DFT results

When a W substitutional on Y in cubic yttrium(III) oxide (Ia-3, #206) (on the 8a site with 6 O neighbours at a mean 2.28 Å) is calculated with DD-RSH-CAM (remark: the carriers may be the host's own; a charge may not be stable), the lowest stable net charge is -1 e.
We ran binary-encounter-Bethe (BEB) theory on Hartree-Fock orbitals with an ωB97M-V threshold on gaseous Hf(EtCp)(NMe2)3 (name: tris(dimethylamido)(ethylcyclopentadienyl)hafnium) (remark: not checked against measurements; Hartree-Fock's electronic state may differ from DFT's) and found that its maximum of the total ionization cross section σ<sub>ion</sub>(E) for electron collisions is 43.3 Å² and its incident electron energy at maximum ionization cross section is 75 eV.
When an In atom (with a share of the trapped electrons; neighbours O at 2.19 and 2.44 Å; nearest metal Zn at 3.35 Å; 2.91 Å from the defect) at an O vacancy holding one H (charge -1; as H on metal; the missing O was bonded to 3 In; nearest metals In at 2.0 Å, In at 2.6 Å, In at 2.9 Å, Zn at 3.1 Å and In at 3.6 Å) in amorphous InGaZnO4 of low density (4.75 g/cm³) is calculated with HSE06 ΔSCF on r²SCAN geometries (remark: not checked against measurements; a learned potential made the glass; metals trap two of the electrons, and in HSE06 such forms are almost never as stable as charge +1; without the cell's charged background, about 0.2 eV higher per unit of positive charge), the indium 3d core-level binding energy minus its mean value in the film without defects is 0.11 eV.
When a Ga atom (neighbours O at 1.88, 1.89 and 1.90 Å; H at 1.54 Å; nearest metal Ga at 3.01 Å; 1.54 Å from the defect) at an O vacancy holding two H (charge 0; as two H on metals; the missing O was bonded to 1 In, 1 Ga and 2 Zn; nearest metals Zn at 1.7 Å, Ga at 1.9 Å, Zn at 2.3 Å, In at 2.4 Å and Zn at 3.5 Å) in amorphous mixed oxide of indium, gallium and zinc in the atomic proportions 1:3:2 is calculated with LAK on r²SCAN geometries (remark: such values missed their lab check; a learned potential made the glass; the sign means little, as η is near 1), the C_Q(⁷¹Ga) is -28.3 MHz and the electric field gradient asymmetry parameter is 0.96.
We ran B3LYP-D4/C-PCM on the first transition state in the aqueous oxidation of the Si-C bond of Si(OH)3-CH2SiH3 (a cluster model of SiC or SiCO) by HO2⁻ (3 further explicit waters, etchant at 1 mol/L, multistep oxidation; at this point: Si-O forms) and found that its r(Si–C_leaving) is 1.866 angstrom, its imaginary-mode frequency ν<sub>i</sub> (magnitude) is 118 cm⁻¹, its forming Si–O bond distance is 2.370 angstrom and its attack angle relative to the bond to the leaving group is 79 °.
When an oxygen divacancy in β-gallia (C2/m, #12) (on the O site with 3 Ga neighbours at a mean 1.87 Å and the O site with 3 Ga neighbours at a mean 1.87 Å, net spin 1 μB at charge +1 and 0 μB at charge 0, in a metastable form at charge +1) is calculated with r2SCAN meta-GGA (remark: one charge is never the lowest (negative U)), the offset ΔQ of the potential energy curve minima for charge states +1 and 0 is 3.23 amu^½ Å and the ΔR<sub>max</sub> between charge states +1 and 0 is 0.23 angstrom.
When Mg substituting for one Si atom in the outermost atomic layer of Si-terminated IrSi(011) (axes b < a < c) is calculated with BEEF-vdW on rescaled rev-vdW-DF2 geometries (remark: the same calculation in rev-vdW-DF2 missed its lab check on pure metals; reference state: a whole plane shifted sideways, so it may depend on the slab's size), the impurity segregation energy, E(this site) − E(same site type 4.5 Å deep) is -1.31 eV.
When the 180° DW on (21-30) in wurtzite-type AlN (an IDB* with a kink every 2½ cells, whose step moves those kinks, at -4% biaxial strain across the polar axis) is calculated with LDA on r²SCAN+rVV10 geometries (remark: not checked against measurements), the E<sub>DW</sub> is 365.7 mJ/m² and the Peierls energy barrier for one-step translation of the whole domain wall is 301.1 mJ/m².